ωB97M-V//ωB97X-D3(BJ) predicts that gaseous FeH2(CO)4 (name: tetracarbonyldihydridoiron) has a Fe 3d contribution to the orbital occupied by the extra electron in the rearranged anion of 54 %, a C 2p contribution to the orbital occupied by the extra electron in the rearranged anion of 19 %, an O 2p contribution to the orbital occupied by the extra electron in the rearranged anion of 8 %, a C 2s contribution to the orbital occupied by the extra electron in the rearranged anion of 8 %, a contribution from outside the free atoms' occupied shells to the added electron's orbital in the rearranged anion of 5 % and an RMS orbital radius r_rms of the additional electron in the rearranged negative ion of 1.6 angstrom.